(010) CuSi2P3 surface [Imm2] | r²SCAN | electron work function 5.29 eV
(001) YAsS surface [Cmce] | r²SCAN | electron work function 5.30 eV
(111) beta1-Cu3Al surface | r²SCAN | electron work function 4.46 eV
Sc2Re3Al [P63/mmc], (0001) surface | r²SCAN | electron work function 3.67 eV